DFT results

- β-distrontium silicate in P2_1/c, no. 14, Al-for-Si substitution: hybrid DFT (HSE06) zero phonon line (electron capture at charge 0) 5.07 eV, relaxation energy (electron capture at charge 0) 1.63 eV, mean phonon energy (electron capture at charge 0) 59 meV, lower bound on the Huang Rhys factor (electron capture at charge 0) 27.8, classical barrier to nonradiative capture (electron capture at charge 0) 1.82 eV, emission peak if radiative (electron capture at charge 0) 3.44 eV
- β-Ga2O3 in C2/m, Sn on Ga's site next to a vacancy of Ga: hybrid DFT (HSE06) (remark: Sn_Ga–v_Ga(+2) can rearrange into a lower defect; the host may rearrange around Sn_Ga–v_Ga(+2); Sn_Ga–v_Ga can rearrange into a lower defect; v_Ga(+1) can rearrange into a lower defect; the host may rearrange around v_Ga(+1); v_Ga can rearrange into a lower defect) binding energy (positive if they attract) (Sn_Ga(+1) + v_Ga(+1) → Sn_Ga–v_Ga(+2)) 0.33 eV